Calculated properties

Compound  Space group  Case  Theory  Remark  Result
cubic AuPdScSn  F-43m  -  PBEsol  -  formation energy -0.75 eV per atom
TiPtSi  P-62m  -  rev-vdW-DF2  -  energy relative to the F-43m structure -5.94 meV/atom
AlGa3Te6  P1  -  PBEsol  -  formation energy -0.29 eV per atom
tetragonal BaCuFP  P4/nmm  -  PBEsol  -  lowest optical phonon at the zone centre (negative if imaginary) 66.09 cm⁻¹
tetragonal AgInRh2  P4/mmm  at the lattice parameters of Rh2ZnIn  r2SCAN+SOC  -  density of states within about 0.2 eV of the Fermi level 0.861 states/eV per atom; mean Fermi velocity 3.735 10⁵ m/s
trigonal ordered Mg0.25Cd0.75Se  P3m1  -  evGW0@r2SCAN  -  computed smallest direct gap 2.060 eV
trigonal Ag2P2Zr  P-3m1  -  HSE06  -  elastic constant C44 66.30 GPa; Poisson's ratio (Hill average) 0.283; longitudinal speed of sound in a polycrystal 5.178 km/s; transverse speed of sound in a polycrystal 2.849 km/s; elastic Debye temperature 357.8 K
Cd2Mg2STe2Se  Amm2  -  HSE06  -  formation energy -0.94 eV per atom
CMo2  P-3m1  -0.75% biaxial strain in the (10-10) plane  r2SCAN+rVV10  -  volume 12.3 Å³ per atom
rhombohedral Be2HgS2Se  R3m  -  HISS+SOC  -  bulk modulus 77 GPa
CuAu-ordered Ga0.5Al0.5N  P-4m2  at p = 8 GPa  PET-OMAD-S (machine-learned potential)  -  volume 10.5 Å³ per atom
tetragonal CaLa2Zn  P4/mmm  -  WC  doubtful  mean Fermi velocity 2.469 10⁵ m/s
rhombohedral AlCd3O6Sc  R3m  -  HSE06  -  computed band gap 2.05 eV
CaSrGe  F-43m  -  LDA  -  hole mass (harmonic mean over directions) 0.504 m_e
Zr2N  P42/mnm  -  PBEsol  -  volume 15.7 Å³ per atom
tetragonal CMn4P  I422  -  PBEsol  -  bulk modulus 298 GPa